Computed values

tetragonal TiO₂ (I4₁/amd), anatase, [001] tension, other stress components zero | DFT (r2SCAN) | ΔV/V0 at 1% tensile strain: 0.4 % | ΔV/V0 at 2.5% tensile strain: 1.0 % | ΔV/V0 at 5% tensile strain: 1.9 % | ΔV/V0 at 7.5% tensile strain: 2.7 % | ΔV/V0 at 10% tensile strain: 3.5 % | ΔV/V0 at 12.5% tensile strain: 4.3 %
cubic NbN (Fm3̄m), under equibiaxial tensile strain in the (110) plane, relaxed along the normal | DFT (r2SCAN) (remark: in r2SCAN the structure is unstable, or nearly so, even before it's strained) | dilatation (V − V0)/V0 at ε_biaxial = 0.8%: 0.8 % | dilatation (V − V0)/V0 at ε_biaxial = 2%: 2.2 % | dilatation (V − V0)/V0 at ε_biaxial = 4%: 4.5 % | dilatation (V − V0)/V0 at ε_biaxial = 6%: 6.6 % | dilatation (V − V0)/V0 at ε_biaxial = 7%: 7.5 % | dilatation (V − V0)/V0 at ε_biaxial = 7.5%: 7.8 %
Cu (Fm-3m), ordered alloy with Te on 1 of 16 Cu sites, neutral Cu15Te cell of symmetry Im-3m, in tension along [110], other stresses relaxed | DFT (r2SCAN) | ΔV/V0 at 1% tensile strain: 0.2 % | ΔV/V0 at 2.5% tensile strain: 0.6 % | ΔV/V0 at 5% tensile strain: 1.0 % | ΔV/V0 at 6.2% tensile strain: 1.1 % | ΔV/V0 at 7.5% tensile strain: 1.2 % | ΔV/V0 at 8.8% tensile strain: 1.2 %
rhombohedral LiTaO₃ (R3c), LiNbO₃-type phase, biaxial tension in (0001), εxx = εyy, σzz = 0, z normal to the plane | DFT (r2SCAN) | dilatation (V − V0)/V0 at ε_biaxial = 0.8%: 1.1 % | dilatation (V − V0)/V0 at ε_biaxial = 2%: 2.9 % | dilatation (V − V0)/V0 at ε_biaxial = 4%: 5.9 % | dilatation (V − V0)/V0 at ε_biaxial = 6%: 9.2 %
trigonal ZrS₂ (P3̄m1), 1T polytype, shearing of (0001) planes in the [1̄100] direction, other stresses allowed to relax | r2SCAN+rVV10 (remark: the indices depend on the axes' setting, which may be turned 180° about c from the usual one) | volume strain εV under 1.4% applied shear strain: 0.0 % | volume strain εV under 3.5% applied shear strain: 0.3 % | volume strain εV under 7% applied shear strain: 1.0 % | volume strain εV under 10.5% applied shear strain: 2.3 % | volume strain εV under 12.2% applied shear strain: 3.0 % | volume strain εV under 14% applied shear strain: 3.8 %
cubic Ru (Fm3̄m), constant hydrostatic P = −2 GPa, tension ∥ [100], other σij relaxed, σ and ε referenced to the state under P alone | DFT (r2SCAN) (remark: past the first instability in r2SCAN) | ΔV/V0 at 22.5% tensile strain: 10.9 % | ΔV/V0 at 25% tensile strain: 12.0 % | ΔV/V0 at 27.5% tensile strain: 13.2 % | ΔV/V0 at 30% tensile strain: 14.4 %
cubic CuI (F4̄3m), stretched along [111], otherwise unconstrained | DFT (r2SCAN) | ΔV/V0 at 1% tensile strain: 0.5 % | ΔV/V0 at 2.5% tensile strain: 1.1 % | ΔV/V0 at 5% tensile strain: 2.3 % | ΔV/V0 at 7.5% tensile strain: 3.5 % | ΔV/V0 at 10% tensile strain: 4.8 % | ΔV/V0 at 12.5% tensile strain: 6.4 %
tetragonal CuAl₂ (I4/mcm), C16 structure, (110)[001] shear, all other stress components relaxed | DFT (r2SCAN) (remark: the structure may change to another form before the highest stress; past the first instability in r2SCAN) | volume strain εV under 38.5% applied shear strain: 6.6 %
TaN (P-62m), ε-phase structure, in shear on (01-10) along [2-1-10], other stresses relaxed | DFT (r2SCAN) | volume strain εV under 21% applied shear strain: 0.8 % | volume strain εV under 24.5% applied shear strain: 1.1 % | volume strain εV under 25.6% applied shear strain: 1.2 % | volume strain εV under 28% applied shear strain: 1.2 %
cubic ZrN (Fm3̄m), relaxed [100] tensile loading at a fixed hydrostatic pressure of 8 GPa, with the pressurized crystal as the stress and strain reference | DFT (r2SCAN) | ΔV/V0 at 1% tensile strain: 0.6 % | ΔV/V0 at 2.5% tensile strain: 1.7 % | ΔV/V0 at 5% tensile strain: 3.4 % | ΔV/V0 at 7.5% tensile strain: 5.2 %
cubic TiN (Fm3̄m), fully relaxed (111)[112̄] shear deformation | DFT (r2SCAN) (remark: past the first instability in r2SCAN) | volume strain εV under 17.5% applied shear strain: 2.8 % | volume strain εV under 21% applied shear strain: 3.9 % | volume strain εV under 24.5% applied shear strain: 5.2 % | volume strain εV under 28% applied shear strain: 6.7 % | volume strain εV under 31.5% applied shear strain: 8.2 % | volume strain εV under 35% applied shear strain: 10.0 %
cubic NaCl (Fm3̄m), stretched along [110], otherwise unconstrained | DFT (r2SCAN) | ΔV/V0 at 1% tensile strain: 0.4 % | ΔV/V0 at 2.5% tensile strain: 1.2 % | ΔV/V0 at 5% tensile strain: 2.5 % | ΔV/V0 at 7.5% tensile strain: 3.7 % | ΔV/V0 at 10% tensile strain: 5.0 % | ΔV/V0 at 12.5% tensile strain: 6.4 %